{"formula": "bare Mo(110)", "case": "bis(tert-butylimido)bis(dimethylamido)molybdenum adsorbed on a full inhibitor layer of ethanol (bound by EtOH → C2H5O* + ½ H2; 5.9 per nm²), 1.54 nm² cell", "xc": "optB88-vdW//r²SCAN+rVV10", "remark": "not checked against measurements", "molecular adsorption energy (negative if bound) [eV]": -0.99}
{"formula": "Si(100)-(2×1) fully terminated by H–Si–Si–NH2 dimers, all oriented the same way along the row", "case": "reaction N-H* + MgCp2 → N-Mg(C5H5)* + CpH (first ligand exchange), 1.18 nm² supercell", "xc": "RPBE//r²SCAN+rVV10", "remark": "r2SCAN+rVV10 missed its lab check on barriers", "activation barrier (from the adsorbed state) [eV]": 0.69, "transition-state energy (relative to the separated reactants) [eV]": 1.09, "reverse barrier (from the adsorbed products) [eV]": 0.48, "overall barrier (largest rise from any state to a later one, desorption included) [eV]": 1.09}
{"formula": "HNMe2 adsorbed on β-Si3N4(0001) with 6.0 NH2 and 6.0 NH per nm²", "case": "adsorbed without dissociation, 0.67/nm²", "xc": "ωB97M-V//r²SCAN+rVV10", "remark": "not checked against measurements", "adsorption energy (negative if bound) [eV]": -0.41}
{"formula": "bare NiAl(110)", "case": "Mg atom (bonded to 5 C, and to 2 Ni and Al of the surface) of intact adsorbed MgCp2, coverage 1.08 per nm²", "xc": "RPBE ΔSCF on r²SCAN+rVV10 geometries", "remark": "not checked against measurements; partly dissociated, with a bond stretched by over 18%", "core-level Mg 2p3/2 binding-energy shift (relative to Mg bonded to 10 C in gaseous MgCp2, after adding the adsorbate-free surface's work function) [eV]": -1.54}
{"formula": "a-In-Ga-O (cation ratio In:Ga = 3:1)", "case": "O atom (bonded to 4 In; 3.44 Å from the defect) at an O vacancy (charge 0; the missing O was bonded to 3 In; nearest metals In at 1.8 Å, In at 2.2 Å, In at 2.3 Å, In at 2.8 Å and Ga at 3.8 Å)", "xc": "LAK on r²SCAN geometries", "remark": "such values missed their lab check; a learned potential made the glass", "quadrupole coupling C_Q of ¹⁷O [MHz]": 3.17}
{"formula": "gaseous PbCl3⁻", "case": "singlet, anion of: lead trichloride", "xc": "ωB97X-D3(BJ)", "harmonic wavenumber (mode 1 of 6 in ascending order) [cm-1]": 82, "harmonic wavenumber (mode 2 of 6 in ascending order) [cm-1]": 83, "harmonic wavenumber (mode 3 of 6 in ascending order) [cm-1]": 93, "harmonic wavenumber (mode 4 of 6 in ascending order) [cm-1]": 255, "harmonic wavenumber (mode 5 of 6 in ascending order) [cm-1]": 256, "harmonic wavenumber (mode 6 of 6 in ascending order) [cm-1]": 285}
{"formula": "B at the Σ3 (111)[1-10] symmetric tilt grain boundary of bcc W", "case": "substituted for the most compressed W atom, one solute atom per 0.70 nm² of grain boundary", "xc": "r²SCAN", "remark": "this method missed its lab check", "segregation energy from an interstitial site in bulk W (negative if bound) [eV]": -2.09}
{"formula": "monoclinic HfO2", "sg": "P21/c", "case": "Si on O's site, on the 4e site with 3 Hf + 1 O neighbours at a mean 2.19 Å", "xc": "G0W0@r²SCAN + r²SCAN relaxation energies", "remark": "the host's gap may be too narrow; not converged with the cell's size; not checked against measurements", "transition level above valence band (+2/0) [eV]": 4.45}
{"formula": "bare RuAl(110)", "case": "Ta atom (in Cl4Ta; bonded to 4 Cl, and to 2 Ru and 2 Al of the surface) of reacted TaCl5 (split into Cl4Ta (on Al and Ru) and Cl (on Al and Ru)), coverage 1.00 per nm²", "xc": "PBEsol ΔSCF on r²SCAN+rVV10 geometries", "remark": "not checked against measurements; other products may be lower; less sure for a transition metal in a compound", "core-level Ta 4f7/2 binding-energy shift (relative to Ta bonded to 5 Cl in gaseous TaCl5, after adding the adsorbate-free surface's work function) [eV]": -4.46}
{"formula": "Rh", "sg": "No. 225", "case": "unsupported (110) film with a thickness of 1.21 nm, made, 9 layers of atoms, upper face decorated with ordered chlorine adatoms at an areal density of 9.8 nm⁻²", "xc": "PBEsol on rescaled r²SCAN geometries", "remark": "functionals differ widely on its moments", "density of states at the Fermi level (per atom of the conductor) [states/(eV atom)]": 1.46}
{"formula": "ligand substitution [Pd(H2O)4]²⁺ + C2H2N3⁻ ⇄ [Pd(C2H3N3)(OH)(H2O)2]⁺ + H2O in aqueous medium", "case": "ligand, in any protonation state: 1,2,4-triazole", "xc": "ωB97M-V/SMD//B3LYP-D4 with 12 explicit outer waters plus a DLPNO-CCSD(T) correction found without them", "remark": "the same calculation in ωB97M-V/SMD missed its lab check; the method's mean absolute error on like measurements is 2.3 log units; a structure keeps a stray imaginary mode", "log10 of the binding constant at 25 °C": 15.7}
{"formula": "transition state of the gas-phase ligand exchange Ta((CH3)3CN)(N(CH3)2)3 + AlH3 → TaH((CH3)3CN)(N(CH3)2)2 + AlH2(N(CH3)2)", "case": "step 2 of 2 on the singlet surface", "xc": "ωB97X-D3(BJ)", "magnitude of the imaginary frequency [cm-1]": 215, "Ta-Al distance (additional bond between the two reactants) [Å]": 2.74, "Ta-Al Mayer bond order (additional bond between the two reactants)": 0.27, "N-Al distance (additional bond between the two reactants) [Å]": 2.47, "N-Al Mayer bond order (additional bond between the two reactants)": 0.27, "total Hirshfeld charge on the first reactant's atoms [e]": 0.15}
{"formula": "gas-phase reaction HfMe4 + HF → HfMe3F + CH4", "xc": "PBE0-D3(BJ)", "reaction enthalpy at 298 K [kJ/mol]": -231.0, "reaction entropy at 298 K and 1 bar [J/(mol K)]": -1}
{"formula": "antiparallel bilayer of InSe sliding from AbbA BaaB to AbbA CbbC stacking", "case": "stacking listed bottom to top, anions in uppercase", "xc": "DFT-LDA", "remark": "not checked against measurements; the LDA lacks long-range dispersion", "interlayer binding energy (in AbbA CbbC stacking) [meV/Å²]": 10.45}
{"formula": "TiN(111), with a full layer of O in the places of the next N, and H on one O in three", "case": "surface Ti atom (bonded to 3 O, and to 2 O of the adsorbate; 0.8 Å above the adsorbate-free surface's top heavy atom) beside intact adsorbed O2, coverage 1.08 per nm²", "xc": "r²SCAN on r²SCAN+rVV10 geometries", "remark": "an idealized termination; at best metastable, as a reacted form is lower; a bond of the surface opens", "Bader charge of Ti (ground state) [e]": 2.17, "Bader charge of Ti (with the core hole, counting its charge) [e]": 1.86}
{"formula": "Ir4/Pt(111)", "case": "unreacted with the surface", "xc": "RPBE", "remark": "the same calculation in r2SCAN+rVV10 missed its lab check", "energy of the heaped or upright form less the flat-lying form [eV]": 0.19}
{"formula": "the reaction SiH4* → SiH3* + H* on Si-terminated tetragonal MoSi2(112) precovered with 14.5 F per nm²", "case": "1.24 nm² cell", "xc": "rev-vdW-DF2", "remark": "not checked against measurements; the surface itself rearranges; the layer rearranges into a higher form than its reference, and a lower one may exist; an adsorbed state may be short-lived; the layer has a lower arrangement that the search missed; may include a further rebuilding of the surface", "reaction energy (each species adsorbed separately) [eV]": 0.17}
{"formula": "the reaction CH3NHC* → CH2NHC* + H* on Ni-terminated δ-Ni2Si(100) (axes b < a < c)", "xc": "rev-vdW-DF2", "C-H distance in the transition state (breaking bond) [Å]": 1.63, "magnitude of the transition state's imaginary frequency (rigid slab) [cm-1]": 840, "net Bader charge on the adsorbate in the transition state [e]": -0.43, "zero-point correction to the forward barrier [eV]": -0.18}
{"formula": "4H-CSi", "sg": "No. 186", "case": "substitutional iodine on the carbon site, polytype 4H, h site of the C sublattice, defect charge +3", "xc": "HSE", "remark": "from a small supercell, whose images affect the defect strongly", "on-site force constant of I (softest direction) [eV/Å²]": 20.5, "on-site force constant of I (intermediate direction) [eV/Å²]": 20.8, "on-site force constant of I (stiffest direction) [eV/Å²]": 20.8}
{"formula": "bare monoclinic ZrO2(-111)", "case": "I atom (bonded to 2 Zr of the surface) of reacted SiH2I2 (split into H2ISi (on O and Zr) and I (on Zr)), coverage 0.75 per nm²", "xc": "r²SCAN on r²SCAN+rVV10 geometries", "remark": "other products may be lower", "Bader charge of I (ground state) [e]": -0.63, "Bader charge of I (with the core hole, counting its charge) [e]": 0.07, "adsorbate's gain of Bader electrons with the core hole (which overstates the charge transfer)": 0.27}
{"formula": "OH-terminated amorphous SiO2 (4.1 OH nm⁻²)", "case": "C atom (bonded to 3 H and O; one of 4 alike) of intact adsorbed Ti(OMe)4, adsorbate coverage of 0.69 per nm²", "xc": "HSE06 ΔSCF on r²SCAN+rVV10 geometries", "remark": "not checked against measurements; one small patch, and a learned potential made the glass; the surface is metastable, as it has a lower form", "core-level C 1s binding-energy shift (relative to C bonded to 3 H and O in gaseous Ti(OMe)4) [eV]": 0.18}
{"formula": "bare tetragonal W2N(001), of the β-Mo2N type", "case": "reaction H2 → H* + H* (on the surface's metal atoms), 1.46 nm² supercell", "xc": "r²SCAN+rVV10", "remark": "not checked against measurements; the slab has a lower form", "reaction energy (from the separated reactants to the adsorbed products, with the surface annealed) [eV]": -1.41}
{"formula": "rutile TiO2 with 2 Ti replaced by In and 1 by Mo in a supercell of 8 formula units", "case": "lowest-energy configuration found, zero stress, space group Imm2", "xc": "GGA-PBEsol", "remark": "not checked against measurements", "lowest zone-center optical phonon (24-atom cell, no LO-TO splitting) [cm-1]": 68, "highest zone-center optical phonon (24-atom cell, no LO-TO splitting) [cm-1]": 865}
{"formula": "Al3Ti", "sg": "No. 139", "case": "interstitial oxygen (O_i) diffusion, approximately isotropic, value for the fastest direction", "xc": "r²SCAN + harmonic transition-state theory", "remark": "not checked against measurements", "log10 of the diffusivity in m²/s (100 °C)": -11.0, "log10 of the diffusivity in m²/s (400 °C)": -9.2, "log10 of the diffusivity in m²/s (800 °C)": -8.2, "activation energy of diffusion (Arrhenius slope at 400 °C) [eV]": 0.37, "log10 of the diffusion prefactor D0 in m²/s (400 °C)": -6.4}